Calculated properties

We ran r2SCAN + Boltzmann transport on L12 NbRu3 (Pm-3m) (remark: this method missed its lab check; the mean free path is too short for Boltzmann transport to be reliable) and found that its phonon-limited resistivity at 295 K is 12.8 μΩ cm, its phonon-limited resistivity at 373 K is 16.6 μΩ cm and its phonon-limited resistivity at 673 K is 31.1 μΩ cm. We ran r2SCAN + Boltzmann transport with electron-phonon scattering on molybdenum nickel phosphide (MoNiP2) (P63/mmc) (remark: this method missed its lab check) and found that its phonon-limited resistivity at 295 K (along a) is 21.8 μΩ cm, its phonon-limited resistivity at 295 K (along c) is 20.9 μΩ cm, its phonon-limited resistivity at 295 K (from the conductivity's mean over directions) is 21.5 μΩ cm and its electron mean free path at 295 K, as ρλ over the phonon-limited resistivity is 9.71 nm.